Calculated properties

Within r2SCAN+rVV10, layered hexagonal ZnO alloyed with Be (25% of the cation sublattice), flat layers imposed (film constrained in plane to the (0001) net of the wurtzite phase, equibiaxial strain +1%, alloy modeled by one Zn36Be12O48 SQS) is found to have a mean Bader charge of Zn of 1.30 e, a mean Bader charge of Be of 1.76 e and a mean Bader charge of O of -1.42 e.